According to harmonic transition-state theory on optB88-vdW//rev-vdW-DF2, the reaction Rh(CH3C(O)CHC(CH2)O)(acac)2* → Rh(acac)2* + CH3C(O)CHC(CH2)O* on Rh(111) (acac: acetylacetonate) (remark: the same calculation in rev-vdW-DF2 missed its lab check on barriers) has a log10 of the forward rate constant in s⁻¹ (200 °C) of 5.0, a log10 of the forward rate constant in s⁻¹ (300 °C) of 6.6, a log10 of the forward rate constant in s⁻¹ (400 °C) of 7.8 and a log10 of the backward rate constant in s⁻¹ (300 °C, per site at unit coverages) of 2.9.
According to harmonic transition-state theory on rev-vdW-DF2, the reaction Ru(PhEt)(chd)* → Ru(chd)* + PhEt* on Ru(0001) precovered with 10.1 H per nm² (1.59 nm² cell, PhEt: ethylbenzene, chd: 1,3-cyclohexadiene) (remark: this method missed its lab check on clean surfaces' barriers; the search may have missed a lower arrangement of the layer; the path may rise further; only an estimate, as no saddle converged; may be too fast, as any rise to the separated fragments isn't counted) has a log10 of the forward rate constant in s⁻¹ (200 °C) of -1.2, a log10 of the forward rate constant in s⁻¹ (300 °C) of 1.2 and a log10 of the forward rate constant in s⁻¹ (400 °C) of 2.9.
At the harmonic transition-state theory on RPBE//rev-vdW-DF2 level, W(CH3)3* dissociation into W(CH3)2* and CH3* on W(110) shows a log10 of the forward rate constant in s⁻¹ (200 °C) of 10.4, a log10 of the forward rate constant in s⁻¹ (300 °C) of 10.8, a log10 of the forward rate constant in s⁻¹ (400 °C) of 11.1 and a log10 of the backward rate constant in s⁻¹ (300 °C, per site at unit coverages) of 4.5.
According to harmonic transition-state theory on r2SCAN+rVV10//rev-vdW-DF2, the reaction NiO(Cp)* → Ni(Cp)* + O* on Ni(111) (remark: the same calculation in rev-vdW-DF2 missed its lab check on barriers) has a log10 of the forward rate constant in s⁻¹ (200 °C) of 10.5, a log10 of the forward rate constant in s⁻¹ (300 °C) of 11.1, a log10 of the forward rate constant in s⁻¹ (400 °C) of 11.4 and a log10 of the backward rate constant in s⁻¹ (300 °C, per site at unit coverages) of 10.3.
At the harmonic transition-state theory on RPBE//rev-vdW-DF2 level, splitting of Al(C2H5)3* into Al(C2H5)2* and C2H5* on Al-terminated γ-TiAl(110) (remark: it probably has a faster way to split; a reactant or product has no intact minimum; the reactant is unbound in this method, so this means little) shows a log10 of the forward rate constant in s⁻¹ (200 °C) of 12.7, a log10 of the forward rate constant in s⁻¹ (300 °C) of 12.7 and a log10 of the forward rate constant in s⁻¹ (400 °C) of 12.7.
According to harmonic transition-state theory on RPBE//rev-vdW-DF2, cyclo[CH(SiH)CHCHCHCH]* ⟶ cyclo[CH(Si)CHCHCHCH]* + H* on NiSi2(111) with Si termination has a log10 of the forward rate constant in s⁻¹ (200 °C) of 6.1, a log10 of the forward rate constant in s⁻¹ (300 °C) of 7.4, a log10 of the forward rate constant in s⁻¹ (400 °C) of 8.2 and a log10 of the backward rate constant in s⁻¹ (300 °C, per site at unit coverages) of 8.3.
According to harmonic transition-state theory on r2SCAN+rVV10//rev-vdW-DF2, the elementary step cyclo[CCCHCHCH]_ads → CCHCHCHC_ads at the Al/Ir-terminated IrAl(110) surface (remark: the same calculation in rev-vdW-DF2 missed its lab check on barriers; the barrier may be too low, as DFT didn't follow the whole path) has a log10 of the forward rate constant in s⁻¹ (200 °C) of 4.3, a log10 of the forward rate constant in s⁻¹ (300 °C) of 5.8, a log10 of the forward rate constant in s⁻¹ (400 °C) of 6.9 and a log10 of the backward rate constant in s⁻¹ (300 °C) of 2.3.
According to harmonic transition-state theory on optB88-vdW//rev-vdW-DF2, the reaction Al(CH3)2Cl2* → Al(CH3)2Cl* + Cl* on Al-terminated Al3Ta(110) (remark: the same calculation in rev-vdW-DF2 missed its lab check on barriers; an earlier saddle may be higher) has a log10 of the forward rate constant in s⁻¹ (200 °C) of 6.6, a log10 of the forward rate constant in s⁻¹ (300 °C) of 7.7, a log10 of the forward rate constant in s⁻¹ (400 °C) of 8.5 and a log10 of the backward rate constant in s⁻¹ (300 °C, per site at unit coverages) of 7.7.
According to harmonic transition-state theory on optB88-vdW//rev-vdW-DF2, the reaction Ti(N(CH3)2)* + H* → Ti* + HN(CH3)2* on N/Ti-terminated TiN(100) (remark: the same calculation in rev-vdW-DF2 missed its lab check on barriers; the saddle is only one stage's, and another may be higher; DFT didn't follow the whole path) has a log10 of the forward rate constant in s⁻¹ (200 °C, per site at unit coverages) of -2.1, a log10 of the forward rate constant in s⁻¹ (300 °C, per site at unit coverages) of 0.8, a log10 of the forward rate constant in s⁻¹ (400 °C, per site at unit coverages) of 2.8 and a log10 of the backward rate constant in s⁻¹ (300 °C, per site at unit coverages) of 8.1.
According to harmonic transition-state theory on RPBE//rev-vdW-DF2, bond cleavage in Mo(NH3)(CO)3* yielding Mo(NH2)(CO)3* and H* on the Mo/N-terminated (001) facet of β-phase Mo2N has a log10 of the forward rate constant in s⁻¹ (200 °C) of 0.8, a log10 of the forward rate constant in s⁻¹ (300 °C) of 3.0, a log10 of the forward rate constant in s⁻¹ (400 °C) of 4.5 and a log10 of the backward rate constant in s⁻¹ (300 °C, per site at unit coverages) of -0.7.
At the harmonic transition-state theory on rev-vdW-DF2 level, the reaction SiH2Cl2* → SiHCl2* + H* on Si-terminated ZrSi2(021) (axes c < a < b) (remark: this method missed its lab check on barriers) shows a log10 of the forward rate constant in s⁻¹ (200 °C) of 11.6, a log10 of the forward rate constant in s⁻¹ (300 °C) of 11.8, a log10 of the forward rate constant in s⁻¹ (400 °C) of 11.8, a log10 of the backward rate constant in s⁻¹ (300 °C, per site at unit coverages) of 1.3 and a log10 of the reaction probability per collision from the gas (300 °C) of -0.8.
According to harmonic transition-state theory on r2SCAN+rVV10//rev-vdW-DF2, the reaction SiClF3* → SiClF2* + F* on Si-terminated hexagonal MoSi2(10-11) (remark: the same calculation in rev-vdW-DF2 missed its lab check on barriers) has a log10 of the forward rate constant in s⁻¹ (200 °C) of 1.2, a log10 of the forward rate constant in s⁻¹ (300 °C) of 3.1, a log10 of the forward rate constant in s⁻¹ (400 °C) of 4.4, a log10 of the backward rate constant in s⁻¹ (300 °C, per site at unit coverages) of 0.8 and a log10 of the reaction probability per collision from the gas (300 °C) of -10.2.
At the harmonic transition-state theory on RPBE//rev-vdW-DF2 level, splitting of chemisorbed or physisorbed Al(CH3)2 into Al(CH3)* + CH3* on aluminum-terminated θ-CuAl2(001) shows a log10 of the forward rate constant in s⁻¹ (200 °C) of 12.3, a log10 of the forward rate constant in s⁻¹ (300 °C) of 12.4, a log10 of the forward rate constant in s⁻¹ (400 °C) of 12.5 and a log10 of the backward rate constant in s⁻¹ (300 °C, per site at unit coverages) of 7.9.
According to harmonic transition-state theory on r2SCAN+rVV10//rev-vdW-DF2, the reaction SiClOH* → OH* + SiCl* on Si-terminated Mo5Si3(110) (remark: the same calculation in rev-vdW-DF2 missed its lab check on barriers) has a log10 of the forward rate constant in s⁻¹ (200 °C) of 2.5, a log10 of the forward rate constant in s⁻¹ (300 °C) of 4.3, a log10 of the forward rate constant in s⁻¹ (400 °C) of 5.5 and a log10 of the backward rate constant in s⁻¹ (300 °C, per site at unit coverages) of 6.4.
According to harmonic transition-state theory on RPBE//rev-vdW-DF2, the dissociation of adsorbed CH2CH into adsorbed CH2 and CH on the Si-terminated Mo3Si(110) surface has a log10 of the forward rate constant in s⁻¹ (200 °C) of 0.4, a log10 of the forward rate constant in s⁻¹ (300 °C) of 2.6, a log10 of the forward rate constant in s⁻¹ (400 °C) of 4.1 and a log10 of the backward rate constant in s⁻¹ (300 °C, per site at unit coverages) of 5.5.
At the harmonic transition-state theory on rev-vdW-DF2 level, the reaction TiCpCl* → TiCl* + (Cp)* on Si-terminated C54-TiSi2(111) (remark: this method missed its lab check on barriers; the saddle is mainly another motion than the bond's breaking) shows a log10 of the forward rate constant in s⁻¹ (200 °C) of 0.0, a log10 of the forward rate constant in s⁻¹ (300 °C) of 2.4 and a log10 of the forward rate constant in s⁻¹ (400 °C) of 4.0.
At the harmonic transition-state theory on optB88-vdW//rev-vdW-DF2 level, the reaction AlH(N(CH3)2)2* → Al(N(CH3)2)2* + H* on Al/Ni-terminated NiAl(110) (remark: the same calculation in rev-vdW-DF2 missed its lab check on barriers) shows a log10 of the forward rate constant in s⁻¹ (200 °C) of 12.4, a log10 of the forward rate constant in s⁻¹ (300 °C) of 12.8, a log10 of the forward rate constant in s⁻¹ (400 °C) of 13.1, a log10 of the backward rate constant in s⁻¹ (300 °C, per site at unit coverages) of 12.4 and a log10 of the reaction probability per collision from the gas (300 °C) of 0.0.
According to harmonic transition-state theory on optB88-vdW//rev-vdW-DF2, *AlH(CH3)2 → *Al(CH3)2 + *H on the Al/Sc-terminated Al3Sc(111) facet (remark: the same calculation in rev-vdW-DF2 missed its lab check on barriers) has a log10 of the forward rate constant in s⁻¹ (200 °C) of 12.8, a log10 of the forward rate constant in s⁻¹ (300 °C) of 12.8, a log10 of the forward rate constant in s⁻¹ (400 °C) of 12.8, a log10 of the backward rate constant in s⁻¹ (300 °C, per site at unit coverages) of 10.4 and a log10 of the reaction probability per collision from the gas (300 °C) of 0.0.
According to harmonic transition-state theory on RPBE//rev-vdW-DF2, the reaction Rh(CH2CHCH2)2* → Rh(CH2CHCH2)* + CH2CHCH2* on Si-terminated MnP-type RhSi(011) (axes b < a < c) has a log10 of the forward rate constant in s⁻¹ (200 °C) of 10.0, a log10 of the forward rate constant in s⁻¹ (300 °C) of 10.7, a log10 of the forward rate constant in s⁻¹ (400 °C) of 11.1 and a log10 of the backward rate constant in s⁻¹ (300 °C, per site at unit coverages) of 2.5.
According to harmonic transition-state theory on optB88-vdW//rev-vdW-DF2, CNC(CH3)NCHO* dissociation to CNC(CH3)NCO* + H* at the (111) surface of iridium (remark: the same calculation in rev-vdW-DF2 missed its lab check on barriers) has a log10 of the forward rate constant in s⁻¹ (200 °C) of 5.8, a log10 of the forward rate constant in s⁻¹ (300 °C) of 7.0, a log10 of the forward rate constant in s⁻¹ (400 °C) of 8.0 and a log10 of the backward rate constant in s⁻¹ (300 °C, per site at unit coverages) of 3.5.
At the harmonic transition-state theory on rev-vdW-DF2 level, CH3CHI* dissociation to CH3CH* + I* at the (111) surface of copper (remark: this method missed its lab check on barriers) shows a log10 of the forward rate constant in s⁻¹ (200 °C) of 12.0, a log10 of the forward rate constant in s⁻¹ (300 °C) of 12.2, a log10 of the forward rate constant in s⁻¹ (400 °C) of 12.3 and a log10 of the backward rate constant in s⁻¹ (300 °C, per site at unit coverages) of 5.3.
According to harmonic transition-state theory on r2SCAN+rVV10//rev-vdW-DF2, the reaction (Cp)* → CHCHCHCHCH* on Si-terminated CoSi2(111) (remark: the same calculation in rev-vdW-DF2 missed its lab check on barriers) has a log10 of the forward rate constant in s⁻¹ (200 °C) of 3.4, a log10 of the forward rate constant in s⁻¹ (300 °C) of 5.1, a log10 of the forward rate constant in s⁻¹ (400 °C) of 6.2 and a log10 of the backward rate constant in s⁻¹ (300 °C) of 3.7.
According to harmonic transition-state theory on optB88-vdW//rev-vdW-DF2, the reaction PH* → H* + P* on Al/Rh-terminated RhAl(110) (remark: the same calculation in rev-vdW-DF2 missed its lab check on barriers) has a log10 of the forward rate constant in s⁻¹ (200 °C) of 10.9, a log10 of the forward rate constant in s⁻¹ (300 °C) of 11.4, a log10 of the forward rate constant in s⁻¹ (400 °C) of 11.7 and a log10 of the backward rate constant in s⁻¹ (300 °C, per site at unit coverages) of 9.3.
According to harmonic transition-state theory on optB88-vdW//rev-vdW-DF2, RuH2(PF3)4* dissociation to RuH(PF3)4* + H* over the Ru/Si-terminated CsCl-type RuSi(110) slab (remark: the same calculation in rev-vdW-DF2 missed its lab check on barriers) has a log10 of the forward rate constant in s⁻¹ (200 °C) of 9.8, a log10 of the forward rate constant in s⁻¹ (300 °C) of 10.4, a log10 of the forward rate constant in s⁻¹ (400 °C) of 10.7, a log10 of the backward rate constant in s⁻¹ (300 °C, per site at unit coverages) of 9.2 and a log10 of the reaction probability per collision from the gas (300 °C) of -0.4.